Simulation summary

1. monoclinic HgGe(PO4)2 in C2/m: HSE06, of the electrons alone, at long wavelengths linear birefringence 0.121, RI 1.681
2. monoclinic Cu2Ga2SeS3 in C2: r2SCAN total magnetic moment per atom 0.00 μB/atom
3. hexagonal LiPF6·3H2O in P6_3mc: r²SCAN+rVV10 volume per atom 8.9 Å³ per atom
4. rock-salt MnO in Fm-3m, start: HSE06: spin-polarised G₀W₀@HSE06 onset of empty d states above E_C in HSE06-based G0W0 2.02 eV
5. PbCl2-type BaBrCl in Pnma: r²SCAN+rVV10 volume per atom 32.3 Å³ per atom
6. hexagonal Sc6BeTe2 in P-62m: Ziman's formula (on r²SCAN's electron-phonon coupling, with PBEsol's spin-orbit correction) r2SCAN phonon-limited temperature coefficient of resistivity α at 300 K with any correction for spin-orbit coupling 0.367 % per K
7. LiSc3S4 in C2/m: r2SCAN modulus of rigidity 59 GPa, Young's modulus of elasticity 144 GPa
8. triclinic Nb2O2(Se2O5)(SeO3)2 in P1: r²SCAN+rVV10 theoretical lowest direct bandgap 3.01 eV
9. rhombohedral HfNbC2 in R-3m: G₀W₀@r²SCAN reduction in band dispersion at E_F by G₀W₀ corrections to r²SCAN -1 %, r2SCAN+G0W0 occupied QP bandwidth 7.28 eV, Z(E_F) from r2SCAN-based G0W0 0.744
10. Ca5Pd6Ge6 in Im-3m: phonons alone in r²SCAN, at 300 K electron MFP at 300 K 12.0 nm, ρ_ph(300 K) from r2SCAN with any SOC correction 19.11 μΩ-cm
11. tetragonal LiMgZr in P4/nmm: r²SCAN, from the Fermi surface mean plasma frequency 3.80 eV
12. monoclinic Ag2GeSeS2 in Cc: HSE06 theoretical lowest direct bandgap 1.55 eV